Simulation summary

compound, symmetry, case, theory, remark, result
In4SSe2Te3, Cm, "Ge at the In position (Ge_{In}) (next to 5 Te), 1 out of 12", LDA, "doubtful: the cells may differ in a second way, such as a distortion that only some of them made, so their differences needn't come from the stated change", density of states within about 0.4 eV of the Fermi energy 0.316 states/eV per atom
FePt4Ni4, I4/mmm, "neutral vacant Pt site (Va_{Pt}), supercell size: 27 atoms", r2SCAN, -, density of states within about 0.4 eV of the Fermi energy 0.753 states/eV per atom; spin polarisation near the Fermi level -50.33 %; net spin magnetization integrated over the cell 23.19 μB; maximum spin magnetic moment on a single atom 3.392 μB
TiAl3-type Pd3In, -, "Ir at the In position (Ir_{In}), 1 out of 8", r2SCAN, -, density of states within about 0.4 eV of the Fermi energy 0.669 states/eV per atom
Pd4NiAl5, P4/mmm, "Ge at the Al position (Ge_{Al}) (site 1 of 3), 1 out of 20", r2SCAN+rVV10, -, density of states within about 0.4 eV of the Fermi energy 0.324 states/eV per atom
PdAuCu4Al6, I4/mmm, -, vdW-DF3-opt2, doubtful, density of states within about 0.4 eV of the Fermi energy 0.239 states/eV per atom
YbZn11, I41/amd, -, HISS, -, density of states within about 0.4 eV of the Fermi energy 0.161 states/eV per atom
MoSi2-type Au2Al, I4/mmm, "Li substituting for Al, 1 in 9", HSE06, -, density of states within about 0.4 eV of the Fermi energy 0.206 states/eV per atom
Sr3Au2Sn2Pb2, Cm, -, r2SCAN, -, density of states within about 0.4 eV of the Fermi energy 0.370 states/eV per atom; polycrystalline shear modulus in the Voigt-Reuss-Hill approximation 20.92 GPa; Young's modulus E in the Hill approximation 54.29 GPa; highest Γ-point phonon frequency of the simulation cell 159.2 cm-1; Sr3Au2Sn4–Sr3Au2Pb4 mixing energy (C2/m endmembers as reference) 0.767 meV per atom; ν_VRH 0.297
K2AuBr4, P4/mmm, "neutral vacant Au site (Va_{Au}), supercell size: 28 atoms", r2SCAN, -, density of states within about 0.4 eV of the Fermi energy 0.221 states/eV per atom
Sc4O, Pm-3m, "neutral vacant Sc site (Va_{Sc}) (12-fold site), supercell size: 35 atoms", r2SCAN+D3(BJ)-ATM, -, density of states within about 0.4 eV of the Fermi energy 1.298 states/eV per atom
Rh3CuAl2, P4/mmm, -, r2SCAN, -, density of states within about 0.4 eV of the Fermi energy 0.534 states/eV per atom
Sn2AsTe, R3m, "P substituting for As, 1 in 7", HSE06, -, density of states within about 0.4 eV of the Fermi energy 0.387 states/eV per atom
Hf3VS8, P2/m, -, r2SCAN, -, density of states within about 0.4 eV of the Fermi energy 0.239 states/eV per atom; spin polarisation near the Fermi level 73.85 %; maximum spin magnetic moment on a single atom 1.229 μB
Ir4CoAl5, P4/mmm, -, r2SCAN+rVV10, -, density of states within about 0.4 eV of the Fermi energy 0.193 states/eV per atom; spin polarisation near the Fermi level 29.23 %; maximum spin magnetic moment on a single atom 0.806 μB
TiVInC, P63mc, "neutral In vacancy, 32-atom cell", PBEsol, -, density of states within about 0.4 eV of the Fermi energy 0.639 states/eV per atom; spin polarisation near the Fermi level 2.02 %; net spin magnetization integrated over the cell 1.061 μB; maximum spin magnetic moment on a single atom 0.117 μB
tetragonal yttrium dicarbide, I4/mmm, -, HSE06, -, density of states within about 0.4 eV of the Fermi energy 0.222 states/eV per atom